Calculated properties

With DFT-LDA, we obtain for the In3Al2As2Sb3(100) surface [Imm2] (8.9 Å film) a conduction band minimum below the vacuum level of 4.16 eV. With DFT (PBEsol), we obtain for S_{Se} (6-fold site) in a sheet of ordered Sb2Se1.5Te1.5 (1 in 6) a conduction band minimum below the vacuum level of 4.78 eV. Calculations on the ordered In0.5Al0.5Sb(11-20) surface [R3m] (4.5 Å film) with DFT (PBE) yield a conduction band minimum below the vacuum level of 3.77 eV. With DFT (PBE), we obtain for the rock-salt rubidium fluoride(001) surface (23.0 Å film) a conduction band minimum below the vacuum level of 0.80 eV.